protactinium neptunium oxide (PaNpO$_{4}$) (R$\bar{3}$m, rhombohedral) by r²SCAN shifted to the HSE06 gap → calculated offset of the absorption onset above the band gap 0.10 eV, direct absorption onset at α = 10 μm⁻¹ 1.62 eV, α$_{direct}$ at λ = 589 nm 26 per μm
CoW2Cl10 (Cc) by r²SCAN+U+rVV10 shifted to the HSE06 gap → calculated offset of the absorption onset above the band gap 0.19 eV, direct absorption onset at α = 10 μm⁻¹ 2.67 eV, α$_{direct}$ at λ = 589 nm 1.6 per μm, ideal solar cell efficiency for a 0.5 μm thick absorber with direct absorption only 5.3 %
strontium bismuth copper sulfide (SrBiCuS$_{3}$) (Cmcm, orthorhombic) by r²SCAN shifted to the HSE06 gap → calculated offset of the absorption onset above the band gap 0.24 eV, ideal solar cell efficiency for a 0.5 μm thick absorber with direct absorption only 11.5 %
SrPtIO$_{6}$ (P312, trigonal) by r²SCAN shifted to the HSE06 gap → calculated offset of the absorption onset above the band gap 0.05 eV, direct absorption onset at α = 10 μm⁻¹ 1.39 eV, α$_{direct}$ at λ = 589 nm 11 per μm, ideal solar cell efficiency for a 0.5 μm thick absorber with direct absorption only 20.3 %
K3CeNp2Se6 (C2/m) by r²SCAN+rVV10 shifted to the HSE06 gap → calculated offset of the absorption onset above the band gap 0.50 eV, direct absorption onset at α = 10 μm⁻¹ 2.40 eV, α$_{direct}$ at λ = 589 nm 0.56 per μm, ideal solar cell efficiency for a 0.5 μm thick absorber with direct absorption only 15.3 %
Rb2S3Tc (C2/m) by r²SCAN+rVV10 shifted to the HSE06 gap → calculated offset of the absorption onset above the band gap 0.04 eV, direct absorption onset at α = 10 μm⁻¹ 1.05 eV, α$_{direct}$ at λ = 589 nm 5.7 per μm, ideal solar cell efficiency for a 0.5 μm thick absorber with direct absorption only 29.5 %
Cs6I5 (C2/m) by r²SCAN+rVV10 shifted to the HSE06 gap → calculated offset of the absorption onset above the band gap 0.17 eV, direct absorption onset at α = 10 μm⁻¹ 0.82 eV, α$_{direct}$ at λ = 589 nm 1.9 per μm, ideal solar cell efficiency for a 0.5 μm thick absorber with direct absorption only 12.2 %